Calculations on a nanosheet of GeSb₂Se₄ with rev-vdW-DF2 yield a unit-cell parameter a of 3.991 Å, a nearest-neighbor distance averaged over all atoms of 2.785 Å and a thickness d from the bottommost to the topmost atom of 10.52 Å.

Calculations on a sheet of SrPbPI (two layers, parallel, Pb over I) with rev-vdW-DF2 yield a unit-cell parameter a of 4.288 Å, a nearest-neighbor distance averaged over all atoms of 2.996 Å, a thickness d from the bottommost to the topmost atom of 14.53 Å and a spacing d between monolayer centers in the bilayer of 9.257 Å.

Calculations on a nanosheet of tungsten diselenide (WSe₂) (bilayer, 0° twist, Se atop Se) with PBE+D3(BJ) yield a unit-cell parameter a of 3.280 Å, a nearest-neighbor distance averaged over all atoms of 2.536 Å, a thickness d from the bottommost to the topmost atom of 10.39 Å and a spacing d between monolayer centers in the bilayer of 7.022 Å.

With PBE+D3(BJ), we obtain for a nanosheet of tungsten disulphide (WS₂) (double layer, interlayer rotation 180°, S–S eclipsed across the interface) a unit-cell parameter a of 3.156 Å, a nearest-neighbor distance averaged over all atoms of 2.410 Å, a thickness d from the bottommost to the topmost atom of 9.798 Å and a spacing d between monolayer centers in the bilayer of 6.643 Å.